{"compound": "InNiTh(10-10) slab", "space_group": "P-62m, no. 189", "system": "slab thickness = 18.8 Å", "method": "PBEsol", "work function [eV]": 3.16}
{"compound": "CSTa2(11-20) slab", "space_group": "R-3m, no. 166", "system": "slab thickness = 14.6 Å", "method": "r2SCAN", "work function [eV]": 3.96}
{"compound": "AuPdSn8(010) slab", "space_group": "C222, no. 21", "system": "slab thickness = 17.7 Å", "method": "RPBE", "work function [eV]": 3.86}
{"compound": "FeNiB2", "space_group": "Pmn21", "system": "(100) surface, 9.2 Å film", "method": "WC", "remark": "doubtful", "work function [eV]": 5.18}
{"compound": "Li2AgCd", "space_group": "F-43m", "system": "(100) surface, 9.2 Å film", "method": "PBE+D3", "work function [eV]": 3.76}
{"compound": "AuBi2", "space_group": "Fm-3m", "system": "(111) surface, 8.2 Å film", "method": "PBEsol", "work function [eV]": 4.09}
{"compound": "ordered Cd0.25Zn0.75S(010) slab", "space_group": "Amm2, no. 38", "system": "slab thickness = 9.3 Å", "method": "LDA", "work function [eV]": 4.80}
{"compound": "CMoN2Nb2(11-20) slab", "space_group": "P-6m2, no. 187", "system": "slab thickness = 7.4 Å", "method": "PBE", "work function [eV]": 4.12}
{"compound": "MoRu(11-20) slab", "space_group": "R-3m, no. 166", "system": "slab thickness = 5.5 Å", "method": "PBE", "work function [eV]": 4.29}
{"compound": "BaSb2", "space_group": "C2/m", "system": "(010) surface, 7.7 Å film", "method": "PBEsol", "work function [eV]": 3.34}
{"compound": "δ′-NTi2(001) slab", "space_group": "I41/amd, no. 141", "system": "slab thickness = 6.6 Å", "method": "PBE", "work function [eV]": 3.42}
{"compound": "C3Pb3Si2", "system": "free-standing 2D crystal", "method": "PBE", "remark": "doubtful", "work function [eV]": 4.08}